{"compound": "free-standing (001) slab of polar orthorhombic (Pca21) ZrO2 with 6 cation layers", "system": "1×2 slab, polar c axis, OH⁻ and H⁺ adsorbed on the positive and negative faces respectively (2 each), 2 Sc-for-Zr substitution and 1 O vacancy, counts per 53 Å² cell, dopants mid-slab", "method": "r2SCAN+rVV10", "remark": "not checked against measurements; the doped film is only metastable; includes a lasting rearrangement of the host; includes a rearrangement of a face", "E_sol(Sc), bixbyite Sc2O3 consumed, monoclinic ZrO2 released [eV per Sc]": 0.210}